Simulation summary

rhombohedral In$_{2}$Ga$_{2}$AsP$_{3}$ (R3m) (at 2 GPa) was studied in DFT (r2SCAN), where its lowest optical phonon at the zone centre (negative if imaginary) equals 43.00 cm⁻¹.
Within DFT (r2SCAN), trigonal BaSr$_{2}$MgSi$_{2}$O$_{8}$ (P$\bar{3}$m1) (on the lattice of BaCa2MgSi2O8) is found to have a computed band gap of 6.14 eV.
orthorhombic CuNiO$_{2}$ (Pmmm) was studied in optB88-vdW (remark: doubtful: it includes the strain energy of another functional's geometry), where its energy of formation equals -0.77 eV per atom.
tetragonal CdSnS$_{2}$ (P4/mmm) (on the lattice of CdPbS2) was studied in DFT (LDA), where its density of states within about 0.2 eV of the Fermi level equals 0.193 states/eV per atom and its mean Fermi velocity equals 6.520 10⁵ m/s.